DFT results

compound; space group; system; functional; remark; result
SiO2(101) (α-cristobalite, 4.9 single silanols/nm²); -; "reaction O-SnBr3* + H2O → O-SnBr2(OH)* + HBr (co-reactant's ligand exchange; following O-H* + SnBr4 → O-SnBr3* + HBr; the grafted Sn is bonded to one O of the surface), 1.63 nm² cell"; r2SCAN+rVV10; -; "saddle-point distance R(Sn···O) of the bond formed in the reaction 1.99 angstrom; saddle-point distance R(H···O) of the bond formed in the reaction 1.05 angstrom; saddle-point distance R(H···Br) of the bond formed in the reaction 1.75 angstrom; transition-state O-H bond length, shorter of the two bonds broken 1.16 angstrom; transition-state O-H bond length, longer of the two bonds broken 1.42 angstrom; saddle-point distance R(Sn···Br) of the bond broken in the reaction 4.00 angstrom"
the gas-phase abstraction Rh(MeCp)(chd) + OH → Rh(cyclo[CH2CHCHCHCHCH])(MeCp) + H2O; -; chd: 1,3-cyclohexadiene; transition-state theory with Eckart tunneling on ωB97M-V//ωB97X-D3(BJ); "not checked against measurements; in ωB97M-V at 300 °C it's limited by collisions, so only an upper bound; part of the path wasn't followed, so the barrier may be higher; overstated, as the saddle lies below the reactants"; "log10 of the per-collision reaction probability at 100 °C in the high-pressure limit 0.0; log10 of the per-collision reaction probability at 200 °C in the high-pressure limit 0.0; log10 of the per-collision reaction probability at 300 °C in the high-pressure limit 0.0; log10 of the per-collision reaction probability at 400 °C in the high-pressure limit -0.2"
cubic nickel monoaluminide; Pm-3m; Nb_{Al} defect; PBEsol on r2SCAN geometries; not checked against measurements; Nb impurity formation energy, referenced to bulk Nb and bulk Al 1.51 eV
α-AlF3(01-12), six-coordinated site; -; reaction Al* + 3 F* + 3 Hdmae(g) → Al vacancy + Al(dmae)3(g) + 3 HF(g) (dmae = 2-dimethylaminoethoxide) at a top Al atom (originally bonded to 6 F), 1.92 nm² cell; HSE06-D3(BJ)//r2SCAN+rVV10; r2SCAN+rVV10 missed its lab check on which materials etch; ΔE_overall per atom removed 5.10 eV
bare Cu(100); -; "Si atom (in ClH2Si; bonded to 2 H and Cl, and to 2 Cu of the surface) of reacted SiH2Cl2 (split into ClH2Si (on Cu) and Cl (on Cu)), coverage 0.99 per nm²"; r2SCAN ΔSCF on r2SCAN+rVV10 geometries; "not checked against measurements; other products may be lower"; "work-function-corrected Si 2p3/2 BE shift (adsorbate-free surface Φ added) relative to Si coordinated by 2 H and 2 Cl in gas-phase SiH2Cl2 -3.86 eV; initial-state ΔBE of Si 2p3/2 (reference: Si bonded to 2 H and 2 Cl in SiH2Cl2 vapor, work function of the adsorbate-free surface added) -0.56 eV; final-state (screening) part of the Si 2p3/2 shift (relative to Si bonded to 2 H and 2 Cl in gaseous SiH2Cl2, after adding the adsorbate-free surface's work function) -3.30 eV"
beta-Si3N4 (0001) (clean surface); -; "Cl atom (bonded to Si, and to Si of the surface; Cl-Si 2.48 Å, Cl-surface Si 2.08 Å) of intact adsorbed Si2Cl6, coverage 0.67 per nm²"; r2SCAN ΔSCF on r2SCAN+rVV10 geometries; "not checked against measurements; the surface is metastable, as it has a lower form; partly dissociated, with a bond stretched by over 18%; at best metastable, as a reacted form is lower"; "ΔBE(Cl 2p3/2) vs. Cl bonded to Si in Si2Cl6(g) -0.97 eV; initial-state contribution to the chlorine 2p3/2 chemical shift from chlorine bonded to silicon in Si2Cl6 vapour 0.48 eV; final-state component ΔE_final of the Cl 2p3/2 shift from Cl bonded to Si in Si2Cl6 gas -1.45 eV"
tetragonal barium titanate; -; Sr_{Ti} defect; r2SCAN meta-GGA; the perfect host is probably unstable at 0 K; "strontium Bader net charge at a total defect charge of 0 1.55 e; strontium Bader net charge at a total defect charge of -2 1.52 e"
perovskite SrZrO3 with 2 Nb substituting for Zr and 1 Sr vacancy per 8 formula units; -; lowest arrangement found, stress-free, space group P1, pseudocubic axes a ≤ b ≤ c; DFT-LDA; "not checked against measurements; includes local shifts around the defects"; "average polar displacement of Zr along a 0.003 angstrom; mean Zr polar displacement along the b axis 0.011 angstrom; polar displacement parallel to c averaged over zirconium sites 0.029 angstrom"
bare MgO(100); -; ligand transfer O* + NbCl5 → O-NbCl4* + Cl*, which hands Cl to a top Mg atom (originally bonded to 5 O), 1.41 nm² cell; HSE06-D3(BJ)//r2SCAN+rVV10; not checked against measurements; initial-state adsorption energy E_ads (negative values indicate binding) -3.18 eV
bare (110) surface of RuAl; -; ordered monolayer of the alcohol C10H5F17O (R-OH → RO* + ½ H2, R = 1H,1H,2H,2H-perfluorodecyl), 3.19 molecules per nm², 2 per cell; BEEF-vdW on rev-vdW-DF2 geometries; "this kind of calculation missed its lab check; r2SCAN+rVV10's magnetism here may be an artefact; such changes were mostly too negative"; work function change upon coating -0.04 eV
gaseous NbF5(NCMe); -; name: (acetonitrile)pentafluoroniobium; B2GP-PLYP-D3(BJ)//ωB97X-D3(BJ); not checked against measurements; "adiabatic ionization energy (AIE) including structural rearrangement of the cation 11.87 eV; vertical electron affinity EA_v 0.32 eV; anion vertical detachment energy (anion consists of loosely bound fragments) 3.02 eV"
amorphous In-Ga-Zn oxide (In:Ga:Zn = 10:1:1); -; "O atom (bonded to 2 In, 1 Ga and 1 Zn; 3.03 Å from the defect) at an O vacancy holding one H (charge -1; as H on metal; the missing O was bonded to 3 In and 1 Ga; nearest metals In at 1.8 Å, Ga at 1.9 Å, In at 2.4 Å, In at 2.8 Å and In at 3.4 Å)"; LAK on r2SCAN geometries; "such values missed their lab check; a learned potential made the glass; it may ionize in a larger cell; metals trap two of the electrons, and in HSE06 such forms are almost never as stable as charge +1"; oxygen-17 quadrupolar coupling C_Q 2.99 MHz
Ga on Hf's site near the interface of amorphous HfO2 on amorphous In3GaZn2O8; -; 5.8 Å into the amorphous HfO2 from interface 1, at a site bonded to 6 O; TASK; "one site in one model; a metastable level in HSE06; involves a charge at which the stack's own anions bond to each other; the same calculation in HSE06 missed its lab check"; ε(+1/0) − E_VBM, a-In3GaZn2O8 0.08 eV
hydroxylated (0001) surface of α-Al2O3 at a bridging OH coverage of 15.3 nm⁻²; -; "band of the antisymmetric Hf-O stretch of O bonded to two Al and Hf (mixed with the skeletal bend at Al bonded to six O; the higher in wavenumber of 2 such; one mode per cell) at the reacting site after the step O-H* + (O)2HfCl2* → (O)3HfCl* + HCl (earlier: HfCl4 binds at O-H and loses Cl as HCl, then the grafted group loses Cl as HCl to another O-H), 1.4 nm² cell"; r2SCAN+rVV10; "the product may have lower forms; less sure, as it couples to atoms that were held"; participation of the named motion in the band 45 %
hydroxylated rutile-SnO2(110) carrying 4.7 terminal OH nm⁻² and 4.7 bridging OH nm⁻²; -; "reaction O-H* + Sn(hmds)2 → O-Sn(hmds)* + SiMe3(NHSiMe3) (first ligand exchange; hmds = bis(trimethylsilyl)amido), 1.29 nm² cell"; r2SCAN+rVV10; "other bonds change too; sensitive to the slab's thickness"; d_Sn-O (new bond, final state) 2.03 angstrom
hydroxylated monoclinic HfO2(-111), with 2.3 terminal OH, 2.3 bridging OH and 2.3 H2O per nm²; -; reaction O-H* + ZnEt2 → O-ZnEt* + C2H6 (first ligand exchange), 1.31 nm² cell; HSE06-D3(BJ)//r2SCAN+rVV10; not checked against measurements; "binding energy before reaction (negative if bound) -1.13 eV; reaction energy from separated reactants to separated products, best site found -1.97 eV"
reaction Rh(CH2CHCHCH2)(Cp)* → Rh(cyclo[CCHCHCHCH])(CH2CHCHCH2)* + H* on Rh(111) precovered with 5.7 NH per nm²; -; 1.57 nm² cell; harmonic transition-state theory on rev-vdW-DF2; "this method missed its lab check on clean surfaces' barriers; an adsorbate's ring lies on the surface, and has nearly left its metal; an adsorbed state may be short-lived; may be too fast, as any rise to the separated fragments isn't counted"; "lg(k_fwd/s⁻¹) at 200 °C 9.6; lg(k_fwd/s⁻¹) at 300 °C 10.2; lg(k_fwd/s⁻¹) at 400 °C 10.6"
amorphous indium gallium zinc oxide with an atomic ratio of In:Ga:Zn = 2:1:2; -; "O atom (bonded to 3 In and 1 Zn; 3.95 Å from the defect) at interstitial H (charge -1; as H on metal; nearest metals Zn at 1.6 Å, In at 1.9 Å, Ga at 3.4 Å, Zn at 3.5 Å and Zn at 3.5 Å)"; r2SCAN meta-GGA; "such values missed their lab check; a learned potential made the glass; usually not the lowest form at this charge"; "oxygen-17 quadrupolar coupling C_Q -2.50 MHz; quadrupole asymmetry parameter η 0.68"
non-crystalline In-Zn oxide of metal composition In:Zn = 1:5; -; O atom (neighbours Zn at 1.93 Å (which has 4 O), Zn at 1.94 Å (4 O), Zn at 2.01 Å (5 O), Zn at 2.18 Å (5 O)), defect-free, quenched sample 2, 1 eV broadening, energy scale calibrated to ZnO's measured peak; r2SCAN with a full core hole; "such values missed their lab check; a learned potential made the glass"; "O K-edge onset energy (σ = 0.25 Mb) 531.94 eV; normalized first moment of the O K-edge XAS spectrum over 528–548 eV 538.48 eV; energy of the 1st of 3 peaks in the oxygen K-edge X-ray absorption spectrum 534.0 eV; absorption peak position E_peak at the O K edge (peak 2 of 3) 536.2 eV; hν at O K-edge XAS peak 3 of 3 543.4 eV"
HfZrO4; Pc; La on Hf's site next to Ti on Hf's site, polar orthorhombic phase, Hf and Zr in alternate (001) planes, charge 0, spin 1/2, about C1 symmetry, nucleus: Zr with 7 O at 2.03 to 2.29 Å, 2.26 Å from the atom with the most spin; PBEsol on HSE06 geometries; "hardly checked against measurements for such a metal; a lower, rearranged state exists; the isotropic part lacks core polarization"; anisotropic component (A∥ − A_iso)/2 of the ⁹¹Zr hyperfine tensor -0.44 MHz
near-interfacial V_O defect with one N atom added, a-Hf0.5Zr0.5O2 on a-SiO2; -; 1.2 Å into the amorphous Hf0.5Zr0.5O2 from interface 1; r2SCAN meta-GGA; "one site in one model; the passivant doesn't stay bonded at the defect; the defect moves or rebonds away from this site; includes a wider rearrangement of the stack; an unsure charge correction; the same calculation in HSE06 missed its lab check"; ε(+5/+4) − E_VBM, a-Hf0.5Zr0.5O2 0.71 eV
a-InGaZnO4 (cooling rate 3 K/ps); -; "In atom (neighbours O at 2.05, 2.07, 2.18, 2.29 and 2.31 Å; nearest metal Ga at 3.11 Å; 2.08 Å from the defect) at an O vacancy holding one H (charge 0; as H on metal; the missing O was bonded to 1 In, 1 Ga and 2 Zn; nearest metals Ga at 2.0 Å, In at 2.1 Å, Zn at 2.1 Å, Ga at 2.9 Å and Zn at 3.3 Å)"; r2SCAN meta-GGA; "a learned potential made the glass; this form is never the stable one in HSE06"; "s contribution to the local spin moment in the PAW sphere 0.023 electrons; p component of the local spin magnetization in the PAW sphere 0.029 electrons; d-projected spin population within the atomic PAW sphere 0.017 electrons"
formation of RhH(OH)Cl3 from RhCl3 and H2O by gas-phase oxidative addition; -; -; PBE0-D3(BJ)//ωB97X-D3(BJ); "the same calculation in ωB97M-V missed its lab check on transition metals' reaction enthalpies; a ground state's spin is unsure; a species has a lower, rearranged form"; Δ_rH(298 K) 83.3 kJ/mol
InAl3P4; P-43m; Pd on Al's site, an ordered alloy; r2SCAN with HSE06 band edges; "less sure for a partly filled d or f shell; the host's gap may be too narrow"; "(0/1+) CTL above the VBM 0.65 eV; (0/1+) CTL below the CBM 1.75 eV; (1−/0) CTL above the VBM 1.15 eV; (1−/0) CTL below the CBM 1.25 eV; (2−/1−) CTL above the VBM 1.93 eV; (2−/1−) CTL below the CBM 0.47 eV"
CoSi2(111) with an Si-Co-Si surface trilayer, originally bare, with an adsorbed Cl density of 8.2 atoms nm⁻²; -; removal of one surface atom as SiCl4(g), 1.10 nm² cell; r2SCAN+rVV10; "not checked against measurements; an upper bound"; removal energy at the easiest site found, with any ligands taken from the surface 4.12 eV
bilayer of GaSe-type GaInSe2 (Se-In-Ga-Se from the bottom) on SnSe2 in AbC AccA stacking; -; sites lettered from the bottom, anions in capitals, strained to a common lattice; HSE06 on r2SCAN+rVV10 geometries; not checked against measurements; "E_VBM relative to the top-surface vacuum level, at k = Γ + 0.25(K − Γ) -6.152 eV; contribution of layer 1 from the bottom to the valence band maximum 24 %; contribution of layer 2 from the bottom to the valence band maximum 76 %; E_CBM at M w.r.t. the vacuum above the top surface -4.791 eV; proportion of the conduction-band-edge state localised in layer 1 from the bottom 97 %; proportion of the conduction-band-edge state localised in layer 2 from the bottom 3 %"
non-crystalline Ga-Zn oxide of metal composition Ga:Zn = 5:1; -; "Ga atom (neighbours O at 1.87, 1.88, 1.98, 1.98 and 1.99 Å; nearest metal Ga at 2.73 Å), defect-free, quenched sample 5"; r2SCAN meta-GGA; "not checked against measurements; a learned potential made the glass"; Ga 1s XPS binding energy shift (initial-state approximation) referenced to the mean of all Ga sites in the defect-free film -0.03 eV
amorphous indium gallium zinc oxide with an atomic ratio of In:Ga:Zn = 1:4:1; -; "O atom (bonded to 1 In, 1 Ga and 1 Zn; 3.26 Å from the defect) at an O vacancy holding one H (charge -1; as H on metal; the missing O was bonded to 1 In, 2 Ga and 1 Zn; nearest metals Zn at 2.1 Å, In at 2.2 Å, Ga at 2.2 Å, Ga at 2.8 Å and Zn at 3.1 Å)"; r2SCAN meta-GGA; "not checked against measurements; a learned potential made the glass; it may ionize in a larger cell; metals trap two of the electrons, and in HSE06 such forms are almost never as stable as charge +1; without the cell's charged background, about 0.2 eV higher per unit of positive charge; with the core hole its sign may differ"; "O 1s XPS binding energy shift (initial-state approximation) referenced to the mean of all O sites in the defect-free film -0.40 eV; O 1s binding energy shift without final-state effects, relative to the same atom in the absence of the defect 0.13 eV"
non-crystalline In-Ga oxide of metal composition In:Ga = 3:1; -; "O atom (bonded to 1 In and 2 Ga; 2.69 Å from the defect) at an O vacancy (charge 0; the missing O was bonded to 3 In and 1 Ga; nearest metals In at 1.8 Å, In at 2.0 Å, Ga at 2.1 Å, In at 2.7 Å and Ga at 3.7 Å)"; HSE06 on r2SCAN geometries; "such values missed their lab check; a learned potential made the glass; it may ionize in a larger cell"; oxygen-17 quadrupolar coupling C_Q 5.45 MHz
the reaction cyclo[C(CH2CH3)(O)CHCCHCH]* + O* → cyclo[C(CH2CH3)(O)CHCCCH]* + OH* on Ir(100); -; -; optB88-vdW//rev-vdW-DF2; the same calculation in rev-vdW-DF2 missed its lab check; reaction barrier referenced to the separately adsorbed reactants 1.25 eV
Ni; Fm-3m; free-standing 0.46 nm diameter [110] nanowire, 4 atoms per repeat, 300 K, current along the wire; r2SCAN on rescaled PBEsol geometries; not checked against measurements; "G_ball (ΔE_F = -0.2 eV) 3.05 G₀; G_ball (ΔE_F = -0.1 eV) 2.54 G₀; G_ball (ΔE_F = +0.1 eV) 2.87 G₀; G_ball (ΔE_F = +0.2 eV) 3.01 G₀"
gaseous Te(NHMe)(NEtMe); -; name: (ethylmethylamido)(methylamido)tellurium; ωB97M-V//ωB97X-D3(BJ); -; "proportion of Te 5p character in the extra electron's orbital in the optimised anion structure 49 %; proportion of N 2p character in the extra electron's orbital in the optimised anion structure 36 %; proportion of H 1s character in the extra electron's orbital in the optimised anion structure 5 %; residual weight of the relaxed anion's extra-electron orbital after projecting out the occupied free-atom shells 4 %; r.m.s. radius of the attached electron's orbital in the geometry-optimised anion 2.2 angstrom"